{"formula": "amorphous InGaZnO4 (cooled at 3 K/ps)", "case": "Zn atom (neighbours O at 1.94, 2.00, 2.01 and 2.16 Å; H at 1.69 Å; nearest metal Zn at 2.90 Å; 1.69 Å from the defect) at interstitial H (charge 0; as H on metal; nearest metals Zn at 1.7 Å, Ga at 2.1 Å, Zn at 2.8 Å, Ga at 3.2 Å and In at 3.4 Å)", "xc": "DFT (r2SCAN)", "remark": "a learned potential made the glass; this form is never the stable one in HSE06", "s-orbital spin population in the atom's PAW sphere [electrons]": -0.002, "atomic p spin population (PAW sphere) [electrons]": 0.014, "d-orbital spin population in the atom's PAW sphere [electrons]": 0.081}